Simulation summary

compound  space group  functional  cell volume per atom [Å³/atom]
B4 Hf2 N4 Zr5  R-3m  r²SCAN  12.0